We ran PBEsol at r2SCAN's lattice on Na(Zn)–Ga(Zn) in zinc(II) oxide (C1-symmetric defect with net charge 0) (remark: the defect has a further local mode, which wasn't calculated) and found that its average distance between the defect Na atom and 4 neighboring O atoms is 2.193 Å.
When a single P atom adsorbed on Cu(110) is calculated with GGA-PBEsol (remark: not checked against measurements), the E_ads (vs. isolated atom, negative = bound) is -5.251 eV.
We ran r²SCAN on a free-standing [001] nanowire (d = 0.58 nm) of Ru2Si (Pnma) (Ru10Si5 per period, 15 atoms in total) (remark: partly reconstructed from the ideal cut; magnetic here, unlike the bulk, perhaps spuriously; functionals differ widely on its moments) and found that its broadened density of states at the Fermi level (EF in the band gap) is 0.0991 states/(eV atom).
We ran HSE06 on V(O)–F(O) in alpha-quartz silicon dioxide (total magnetic moment 0 μB for q = +1 and 1 μB for q = 0) (remark: one vibration describes it poorly; such values missed their lab check) and found that its Huang–Rhys S of the final charge state +1 after a vertical transition at the geometry of charge state 0 is 42, its effective phonon energy ħΩ in charge state +1, along the +1/0 configuration coordinate is 46 meV, its Huang–Rhys S of the final charge state 0 after a vertical transition at the geometry of charge state +1 is 61, its effective phonon energy ħΩ in charge state 0, along the +1/0 configuration coordinate is 36 meV and its emission FWHM at 0 K for hole capture in charge state 0 is 0.62 eV.
We ran LAK ΔSCF on r2SCAN geometries on an O atom (neighbours Zn at 1.89 Å (which has 4 O), Zn at 1.93 Å (4 O), Zn at 2.09 Å (4 O), In at 2.11 Å (5 O)) in amorphous In-Zn-O with In:Zn = 1:3 (non-defective cell, melt-quench realization 6) (remark: not checked against measurements; a learned potential made the glass) and found that its O 1s core-level binding energy shift relative to the O average in the defect-free film is -0.03 eV.
We ran CCSD(T)//ωB97X-D3(BJ) on the gas-phase bond fission of WCl5(NH2) yielding WCl4(NH2) + Cl (remark: not checked against measurements; some of this molecule's thresholds have a large triples correction) and found that its 0 K bond dissociation energy is 1.93 eV.
When a Pt(i) center in ferroelectric lithium tantalate is calculated with HSE06 (remark: a lower state may be missing; spin-orbit coupling matters here, and is left out; less sure for a partly filled d or f shell; the host's gap is unsure; the guest may have taken a host atom's site; this method missed its lab check), the (2+/4+) defect level above the top of the valence band is 3.18 eV, the (2+/4+) defect level below the bottom of the conduction band is 2.25 eV, the (0/2+) defect level above the top of the valence band is 3.42 eV and the (0/2+) defect level below the bottom of the conduction band is 2.01 eV.
We ran LDA on r2SCAN+rVV10 geometries on a free-standing (-111) slab of monoclinic (P21/c) HfO2 with 6 cation layers (double-sided H2O adsorption, 2 per side per 44 Å² cell) (remark: not checked against measurements) and found that its energy measured from the monoclinic (P21/c) bulk and a reservoir of free H2O at 0 K is 25.3 meV per cation.